Calculations on Na2LiPS4 (I-42m) with HSE06 yield a calculated minimum vertical gap between the valence and conduction bands of 3.41 eV and a calculated Eg (with SOC) of 3.40 eV.